Simulation summary

According to DFT-PBEsol, Na3Li3CdBr8 [C2/m] has a Voigt–Reuss–Hill shear modulus of 11.54 GPa, a VRH Young's modulus of 29.21 GPa, a maximum phonon frequency at Γ (simulation cell) of 273.1 cm^-1 and a formation energy referenced to the Fm-3m phases of Na6CdBr8 and Li6CdBr8 of 17.15 meV/atom.
According to PBEsol+U, the (001) surface of rutile MnF2 (thickness t = 6.6 Å) (remark: not the ground state) has a computed energy band gap of 3.09 eV. In experiments on bulk MnF2 (rutile, P42/mnm), the band gap is 9.0 eV.
At the DFT-PBE level, a (010) film of TaNbN2 (approximately 12 Å thick, indexed in the unit cell of the ordered structure) shows a D(E) averaged from about 0.2 eV below to about 0.2 eV above EF of 0.420 states/eV per atom.
At the MACE-MPA-0 (machine-learned potential) level, AlGaNP [Pmn21] shows a Voigt–Reuss–Hill shear modulus of 43.11 GPa, a VRH Young's modulus of 111.0 GPa, a maximum phonon frequency at Γ (simulation cell) of 521.5 cm^-1, a formation energy referenced to the Pmn21 phases of Ga2NP and Al2NP of 44.48 meV/atom, a VRH Poisson's ratio of 0.287 and an empirical-model Hv of 6.510 GPa.
According to SevenNet-l3i5 (machine-learned potential), Ca2MgPtPd [Imm2] has a bulk elastic modulus of 65 GPa.
At the rSCAN level, beta-SiC shows a computed energy band gap of 1.74 eV. Experimentally, it has a band gap of 2.2 eV (3C, 298 K).
According to DFT-PBEsol, the point defect P(C) (site 3 of 4) in Ta5NbC6 [P2/m] (16.7% P substitution) has a lattice parameter a of 5.609 Å, a lattice constant b of 3.186 Å, a length of lattice vector c of 7.914 Å, a ⟨d⟩ from the doped site to its 6 NNs of 2.454 Å and a volume change per atom of 7.464 %.
According to DFT-PBEsol, the point defect Sb(S) (next to 1 Be and 3 Zn) in Mg2BeZn2S5 [R3m] (1 out of 20) has a ΔE_sub of 3.48 eV.
According to MACE-MPA-0 (machine-learned potential), TiMoCo [Ima2] has a Voigt–Reuss–Hill shear modulus of 52.36 GPa, a VRH Young's modulus of 144.0 GPa, a VRH Poisson's ratio of 0.375, an isotropic aggregate VP of 5.735 km/s, a shear sound speed (polycrystalline) of 2.566 km/s and a ΘD (elastic) of 356.6 K.
At the DFT-PBE level, Ag4Ga4S6TeSe [P1] shows a directional harmonic mean hole mass ⟨1/mh*⟩⁻¹ of 0.306 m₀ and a formation energy referenced to the C2 phases of Ag2Ga2S3Se and Ag2Ga2S3Te of 2.311 meV/atom.
According to DFT-r2SCAN, the (110) surface of pyrite-type RuO2 (thickness t = 5.1 Å) has a D(E) averaged from about 0.2 eV below to about 0.2 eV above EF of 0.558 states/eV per atom.
At the DFT-PBEsol level, the (11-20) surface of Sn3C2Ge [P3m1] (thickness t = 3.8 Å) shows a specific surface energy of 0.74 J/m².
According to HSE06@PBE, the (11-20) surface of ZnSiN2 [R-3m] (8.5 Å film) has a computed Eg^dir of 2.602 eV.
According to r²SCAN+rVV10, a sheet of AlBr3 [C2/m] (2 layers) has an electron affinity χ of 2.88 eV.
According to DFT-PBEsol, the (110) surface of HfTaC2 [P4/mmm] (9.0 Å film) has a vacuum work function of 3.58 eV.
At the DFT-PBE level, the (110) surface of galena (PbS) (thickness t = 10.4 Å) (remark: doubtful: it includes the strain energy of another functional's geometry) shows a specific surface energy of 0.45 J/m².